Simulation summary

Calculations on C6H5Ag2BrO5S (space group P21/c, No. 14) with r2SCAN+rVV10 shifted to the HSE06 gap yield a refractive index along the b axis at 589 nm of 1.84, an index of refraction at 589 nm along a principal axis tilted 19° from a of 1.90 and a refractive index (589 nm, 31° from c) of 2.07.
Calculations on SrSiN2 (space group C2/c, No. 15) with r²SCAN yield an effective mass of electrons of 0.60 m₀.
Calculations on Ca2Pd4GaSb3 (space group P-4m2) with r²SCAN yield an average Bader volume per Ca atom of 14.8 Å³, an average Bader volume per Pd atom of 22.4 Å³, an average Bader volume per Ga atom of 17.9 Å³ and an average Bader volume per Sb atom of 25.7 Å³.
Calculations on In2IrLa5 (space group Pbam, No. 55) with r²SCAN yield a nearest-neighbour La–Ir distance of 2.75 angstrom and a nearest-neighbour La–In distance of 3.32 angstrom.
Calculations on PtCu2Au (space group P4/mmm) with r²SCAN yield an atomic volume of 13.9 A^3/atom.
Calculations on Nb3TaSe2 (space group C2/m, No. 12) with r²SCAN yield a heat of formation of -0.60 eV per atom.
With r²SCAN, we obtain for Mg8CuIn2 (space group Immm) a nearest-neighbour Mg–Cu distance of 2.58 angstrom, a nearest-neighbour Mg–In distance of 3.00 angstrom and a shortest Mg–Mg distance of 3.06 angstrom.
Calculations on AuAgLa2 (space group Pm, No. 6) with r²SCAN yield an electronic density of states N(E_F) with SO coupling of 0.67 per eV per atom.
Calculations on UPaSbN2 (space group I4mm, No. 107) with r²SCAN yield a principal component of the electric field gradient at the antimony site of -5.31 ×10²¹ V/m², an antimony electric field gradient (EFG) asymmetry parameter of 0.12, a magnitude of the Sb quadrupole coupling constant of 69.8 MHz, a highest zero-field quadrupole resonance frequency of the Sb nuclei of 20.9 MHz, a principal component of the electric field gradient at the nitrogen site of -0.58 ×10²¹ V/m² and a nitrogen electric field gradient (EFG) asymmetry parameter of 0.38.
Calculations on Y2PdPt (space group Pmc21) with r²SCAN yield an imaginary dielectric function ε_2 (interband only) at 3 eV of 11 and an imaginary dielectric function ε_2 (interband only) at 5 eV of 7.3.
Calculations on Al2Cr (space group Cmcm, No. 63) with r²SCAN yield a heat of formation of -0.13 eV per atom.
Calculations on AlMo6V2 (space group C2/m, No. 12) with r²SCAN yield an imaginary dielectric function ε_2 (interband only) at 0.5 eV of 111, an imaginary dielectric function ε_2 (interband only) at 0.75 eV of 84, an imaginary dielectric function ε_2 (interband only) at 1 eV of 66, an imaginary dielectric function ε_2 (interband only) at 1.25 eV of 55, an imaginary dielectric function ε_2 (interband only) at 1.5 eV of 44 and an imaginary dielectric function ε_2 (interband only) at 2 eV of 34.